DFT results

We ran LDA on perovskite CaTiO3:Hf (2 Hf_Ti per 8 f.u.) (single SQS, relaxed to zero stress) (remark: not checked against measurements) and found that its ΔE vs. 0.75 CaTiO3 (perovskite) + 0.25 CaHfO3 (perovskite) is 60.3 meV per formula unit.